Calculated properties

Rb2WClBr5 (I4mm)
functional: r²SCAN-L
density of states within about 0.4 eV of the Fermi energy: 0.835 states/eV per atom

La2PdCu3Sn4 (C222), Ga replacing Sn (GaSn) (site 2 of 3), 1 in 12
functional: DFT (PBEsol)
density of states within about 0.4 eV of the Fermi energy: 0.449 states/eV per atom

gray tin (Sn), Br on a lattice site (BrSn), 1 in 32
functional: r²SCAN+SOC
density of states within about 0.4 eV of the Fermi energy: 0.146 states/eV per atom

Ca3Mg7Ag4 (C2/m), neutral Mg vacancy (site 3 of 4), 42-atom cell
functional: r²SCAN-L
density of states within about 0.4 eV of the Fermi energy: 0.524 states/eV per atom

NiAs-type PtSn (P63/mmc), Zn substituting for Sn, 1 in 24
functional: r²SCAN+SOC
density of states within about 0.4 eV of the Fermi energy: 0.341 states/eV per atom

V3Cr3W2 (R-3m)
functional: DFT (r2SCAN)
density of states within about 0.4 eV of the Fermi energy: 0.775 states/eV per atom

MnFe2Ni (P-6m2), neutral vacancy on the Mn sublattice (VMn), 36-atom cell
functional: DFT (PBEsol)
remark: doubtful
density of states within about 0.4 eV of the Fermi energy: 1.271 states/eV per atom
electron spin polarization in an energy window around EF: -12.41 %
net magnetic moment of the simulation cell (spin only): 19.23 Bohr magnetons
largest atomic spin magnetic moment: 1.456 Bohr magnetons

Nb2PtGa3 (P6_3/mmc), neutral vacancy on the Pt sublattice (VPt), 36-atom cell
functional: DFT (PBEsol)
density of states within about 0.4 eV of the Fermi energy: 0.416 states/eV per atom